Calculated properties

Within HSE06 hybrid DFT, Mg3ZnGe4O12 (space group C2) (remark: doubtful: it includes the strain energy of another functional's geometry) is found to have a ΔH_mix relative to MgGeO3 (C2/c) and ZnGeO3 (C2/c) of 1.624 meV per atom.